First-principles data

## gas-phase dissociative ionization e⁻ + c-C4H3F5 → C4H2F5⁺ (SMILES FC1[CH]C(F)(F)C1(F)F) (rearranged) + H + 2 e⁻, parent molecule: 1,1,2,2,3-pentafluorocyclobutane
B2GP-PLYP-D3(BJ)//ωB97X-D3(BJ) results
remark: this method's mean absolute error is over its lab check's limit
thermochemical threshold Eth(0 K): 12.34 eV

## gas-phase dissociative electron attachment e⁻ + MoO2(acac) → MoO2⁻ + acac, acac: acetylacetonato
ωB97M-V//ωB97X-D3(BJ) results
remark: not checked against measurements
thermochemical threshold Eth(0 K): 3.13 eV

## electron-induced dipolar dissociation of gaseous WO₂Cl into O⁻ and WOCl⁺
B2GP-PLYP-D3(BJ)//ωB97X-D3(BJ) results
remark: not checked against measurements
thermochemical threshold Eth(0 K): 14.33 eV

## gas-phase dissociative electron attachment e⁻ + HCOOMe → O2CH⁻ + CH3, parent molecule: methyl formate
CCSD(T)//ωB97X-D3(BJ) results
remark: not checked against measurements
thermochemical threshold Eth(0 K): 0.32 eV